Formula  Symmetry  System  Functional  Remark  Result
Pb3BaO4  I4mm, no. 107  +1.5% [100] uniaxial strain  r2SCAN+rVV10  -  energy difference ΔE with respect to the unstrained lattice 1.151 meV per atom; applied uniaxial stress (σ > 0 for tension) 1.239 GPa
Sc2RbCl7  Cmmm, no. 65  +3% biaxial strain parallel to (001)  r2SCAN+D3(BJ)  -  energy difference ΔE with respect to the unstrained lattice 14.12 meV per atom; average of the two in-plane principal stresses (tension taken as positive) 2.705 GPa
CuBiSeO  P4/nmm, no. 129  +0.75% biaxial strain parallel to (001)  r²SCAN  -  energy difference ΔE with respect to the unstrained lattice 0.889 meV per atom; average of the two in-plane principal stresses (tension taken as positive) 1.075 GPa
MgZn2O3  I4/mmm  +0.75% biaxial strain in the (001) plane  GGA-PBEsol  -  energy difference ΔE with respect to the unstrained lattice 0.590 meV per atom; average of the two in-plane principal stresses (tension taken as positive) 1.852 GPa
Al4PAs3  P-4m2  +3% biaxial strain in the (001) plane  PBEsol+D3(BJ)  -  energy difference ΔE with respect to the unstrained lattice 12.75 meV per atom; average of the two in-plane principal stresses (tension taken as positive) 3.049 GPa
GaAl3N4  C2/m  -2% biaxial strain in the (001) plane  PET-OMat-S (machine-learned potential)  -  energy difference ΔE with respect to the unstrained lattice 11.77 meV per atom; average of the two in-plane principal stresses (tension taken as positive) -11.12 GPa
Nb5TaS6  P-31m, no. 162  +3% biaxial strain parallel to (0001)  HISS  doubtful  energy difference ΔE with respect to the unstrained lattice 28.09 meV per atom
wurtzite CdS  P63mc  +3% uniaxial strain along [0001]  Stillinger-Weber (force field)  -  energy difference ΔE with respect to the unstrained lattice 7.580 meV per atom; applied uniaxial stress (σ > 0 for tension) 3.258 GPa
K3F2Br  Immm, no. 71  +1.5% [100] uniaxial strain  SevenNet-0 (machine-learned potential)  -  energy difference ΔE with respect to the unstrained lattice 0.443 meV per atom; applied uniaxial stress (σ > 0 for tension) 0.358 GPa
CaMgPO4F  C2/c  +3.38% shear strain between [100] and [010]  GGA-PBEsol  -  energy difference ΔE with respect to the unstrained lattice 1.085 meV per atom; shearing stress 1.334 GPa
ordered In0.5Al0.5Sb  R3m, no. 160  under biaxial strain of +1.5% in the (0001) plane, other dimensions fixed  r²SCAN  -  energy difference ΔE with respect to the unstrained lattice 5.316 meV per atom; average of the two in-plane principal stresses (tension taken as positive) 1.695 GPa
MgSiO3 post-perovskite  Cmcm, no. 63  sheared by +2.25% between the [010] and [100] axes  r²SCAN  -  energy difference ΔE with respect to the unstrained lattice 1.015 meV per atom; shearing stress 1.774 GPa
PtMn  P4/mmm  -0.8% uniaxial strain along [001]  HSE  -  energy difference ΔE with respect to the unstrained lattice 0.434 meV per atom; applied uniaxial stress (σ > 0 for tension) -0.771 GPa
AuBa2Sb  Fm-3m, no. 225  +1.5% biaxial strain parallel to (001)  r²SCAN  -  energy difference ΔE with respect to the unstrained lattice 3.458 meV per atom; average of the two in-plane principal stresses (tension taken as positive) 1.129 GPa
rock-salt CaO  Fm-3m  +1.6% biaxial strain in the (111) plane, other dimensions held  N12  -  energy difference ΔE with respect to the unstrained lattice 5.187 meV per atom; average of the two in-plane principal stresses (tension taken as positive) 4.255 GPa
InKRb2Br4  P2/m, no. 10  +2% [001] uniaxial strain  r²SCAN  -  energy difference ΔE with respect to the unstrained lattice 0.624 meV per atom; applied uniaxial stress (σ > 0 for tension) 0.264 GPa